First-principles data

amorphous SiO2 surface carrying 4.1 × 10¹⁴ OH/cm², band of the Si-O stretch of OH bonded to Si (mixed with the bend of OH bonded to Si; the higher in wavenumber of 2 such; one mode per cell) at the reacting site before the step O-H* + O-SiH3* → (O)2SiH2* + H2 (earlier: SiH3(NiPr2) binds at O-H and loses NiPr2 as HNiPr2), cell area 1.5 nm² | PBEsol (remark: not checked against measurements; one small patch, and a learned potential made the glass) | I_IR per cell (E ⊥ surface): 130 km/mol
dimerized Si(100) slab (2×1 reconstruction, one terminal H per dimer atom), band of the symmetric Al-C stretch of CH3 bonded to Al (mixed with the rock of CH3 bonded to Al; one mode per cell) at the reacting site after the step Si-H* + AlMe3 → Si-AlMe2* + CH4, cell area 1.2 nm² | r²SCAN+rVV10 (remark: not checked against measurements; this method's intensities are noisy on Si and Ge, and weak ones by twofold or more; the product may have lower forms) | I_IR per cell (E ⊥ surface): 13 km/mol